DFT results

## tetragonal SrBaPCl in P4/mmm, no. 123
PET-OMat-S (machine-learned potential) results
elastic constant C44: 14.38 GPa
Poisson's ratio (Hill average): 0.252
longitudinal speed of sound in a polycrystal: 4.087 km/s
transverse speed of sound in a polycrystal: 2.354 km/s
elastic Debye temperature: 244.6 K